Computed values

Within r2SCAN+rVV10 with HSE06 band edges, Fm-3m ScS(100) on Pnma Sb2Se3(100) (remark: this method failed a lab check: a barrier's change between two metals on one substrate) is found to have an electron barrier height of 0.0658 eV and a hole barrier height of 1.28 eV.
Within r2SCAN+rVV10 with HSE06 band edges, the HoRh(100) [Pm-3m]/MgSc₂S₄(100) [Fd-3m] interface (remark: this method failed a lab check: a barrier's change between two metals on one substrate; 4f levels left out) is found to have an electron barrier height of 0.563 eV and a hole barrier height of 2.04 eV.
the Yb₃Si₅/Ge(100) interface was studied in r2SCAN with HSE06 band edges, where its electron barrier height equals 0.249 eV and its hole barrier height equals 0.404 eV.
the Ni₃Se₂(01-12) [R32]/Cu₂ZnSiS₄(010) [Pmn2₁] interface was studied in r2SCAN+rVV10 with HSE06 band edges (remark: this method failed a lab check: a barrier's change between two metals on one substrate), where its electron barrier height equals 1.96 eV and its hole barrier height equals 0.739 eV.
Within r2SCAN+rVV10 with HSE06 band edges, the TiC(100) [Fm-3m]/AuI(001) [P4₂/ncm] interface (remark: this method failed a lab check: a barrier's change between two metals on one substrate) is found to have an electron barrier height of 1.42 eV and a hole barrier height of 0.683 eV.
Within r2SCAN+rVV10 with HSE06 band edges, the NbGa₃(001) [I4/mmm]/Be₂C(111) [Fm-3m] interface (remark: this method failed a lab check: a barrier's change between two metals on one substrate) is found to have an electron barrier height of 1.17 eV and a hole barrier height of 0.734 eV.
Within r2SCAN+rVV10 with HSE06 band edges, the Fe(110) [Im-3m]/AlP(110) [F-43m] interface (remark: this method failed a lab check: a barrier's change between two metals on one substrate) is found to have an electron barrier height of 0.567 eV and a hole barrier height of 1.70 eV.
Within r2SCAN+rVV10 with HSE06 band edges, Fm-3m Co(111) on P63/mmc MoTe2(0001), fit 2 (remark: this method failed a lab check: a barrier's change between two metals on one substrate) is found to have an electron barrier height of 0.446 eV and a hole barrier height of 0.763 eV.
Within r2SCAN+rVV10 with HSE06 band edges, the Cu(100) [Fm-3m]/K₂S(110) [Fm-3m] interface, lattice match 3 (remark: this method failed a lab check: a barrier's change between two metals on one substrate) is found to have an electron barrier height of 0.665 eV and a hole barrier height of 2.69 eV.
Within r2SCAN+rVV10 with HSE06 band edges, the NdHg(110) [Pm-3m]/AlSb(110) [F-43m] interface (remark: this method failed a lab check: a barrier's change between two metals on one substrate; 4f levels left out) is found to have an electron barrier height of 0.734 eV and a hole barrier height of 0.821 eV.
P6/mmm ThNi2(0001) on P63/mmc MoTe2(0001) was studied in r2SCAN+rVV10 with HSE06 band edges (remark: this method failed a lab check: a barrier's change between two metals on one substrate), where its electron barrier height equals 0.558 eV and its hole barrier height equals 0.650 eV.
Within r2SCAN+rVV10 with HSE06 band edges, the CaAg(010) [Cmcm]/Mg₂Sn(111) [Fm-3m] interface (remark: this method failed a lab check: a barrier's change between two metals on one substrate) is found to have an electron barrier height of -0.0558 eV and a hole barrier height of 0.0968 eV.
Within r2SCAN+rVV10 with HSE06 band edges, the Zr₅Ge₃(0001) [P6₃/mcm]/GaGeTe(0001) [R-3m] interface (remark: this method failed a lab check: a barrier's change between two metals on one substrate) is found to have an electron barrier height of 0.809 eV and a hole barrier height of -0.00528 eV.
Within r2SCAN+rVV10 with HSE06 band edges, a film of Cu(001) on BaF₂(111) is found to have an electron barrier height of 3.22 eV.
I4/mcm CuAl2(101) on P42/mnm MgF2(100) was studied in r2SCAN+rVV10 with HSE06 band edges (remark: this method failed a lab check: a barrier's change between two metals on one substrate), where its electron barrier height equals 2.33 eV and its hole barrier height equals 7.30 eV.
Within r2SCAN+rVV10 with HSE06 band edges, Im-3m Ta(100) on R-3m CuAlO2(01-12) (remark: this method failed a lab check: a barrier's change between two metals on one substrate) is found to have an electron barrier height of 1.39 eV and a hole barrier height of 2.11 eV.
Within r2SCAN+rVV10 with HSE06 band edges, the LaNi₂(100) [Fd-3m]/HfO₂(100) [Pca2₁] interface (remark: this method failed a lab check: a barrier's change between two metals on one substrate) is found to have an electron barrier height of 1.28 eV and a hole barrier height of 4.76 eV.
monolayer PtSe2 on Ca2N was studied in r2SCAN+rVV10 with HSE06 band edges (remark: the sheet didn't stay whole; this method failed a lab check: a barrier's change between two contacts, against spectra), where its electron barrier height equals 0.830 eV and its hole barrier height equals 0.911 eV.
the LaRh(010) [Cmcm]/LaAlO₃(110) [Pm-3m] interface was studied in r2SCAN+rVV10 with HSE06 band edges (remark: this method failed a lab check: a barrier's change between two metals on one substrate), where its electron barrier height equals 0.654 eV and its hole barrier height equals 4.21 eV.
the Ta₃B₂(111) [P4/mbm]/Bi₂GeO₅(110) [Cmc2₁] interface was studied in r2SCAN+rVV10 with HSE06 band edges (remark: this method failed a lab check: a barrier's change between two metals on one substrate), where its electron barrier height equals 0.655 eV and its hole barrier height equals 2.88 eV.
Within r2SCAN with hybrid band edges, a-La₀.₉Al₀.₁O₁.₅/4H-SiC (remark: a learned potential made the glass; this method failed a lab check: barrier for electrons) is found to have a CBO (La₀.₉Al₀.₁O₁.₅ relative to 4H-SiC) of 0.365 eV.
Within r2SCAN with HSE06 band edges, Sb on GaSb(110) (remark: this method failed a lab check: a barrier's change between two contacts on one III–V crystal; this method failed a lab check: a barrier's change between two nitrides or other such compounds on Si or Ge) is found to have an electron barrier height of 0.165 eV and a hole barrier height of 0.372 eV. In the lab, Sb on GaSb shows a Schottky barrier for electrons of 0.42 eV (300 K, n-type, highest reported value).
the Hf₂S(0001) [P6₃/mmc]/ZnTe(110) [F-43m] interface was studied in r2SCAN+rVV10 with HSE06 band edges (remark: this method failed a lab check: a barrier's change between two metals on one substrate), where its electron barrier height equals 0.591 eV and its hole barrier height equals 1.44 eV.
the Al(111) [Fm-3m]/YOF(0001) [R-3m] interface was studied in r2SCAN+rVV10 with HSE06 band edges (remark: this method failed a lab check: a barrier's change between two metals on one substrate), where its electron barrier height equals 2.44 eV and its hole barrier height equals 4.22 eV.